First-principles data

| Crystal | Symmetry | System | Theory | Result |
|---|---|---|---|---|
| Ba2VO4 | P21/c, No. 14 | - | PBE+U | total magnetic moment per atom 0.14 μB per atom |
| Sn3Si7 | I-4m2 | -1.5% uniaxial strain along [001] | DFT (r2SCAN) | average lateral strain 0.442 % |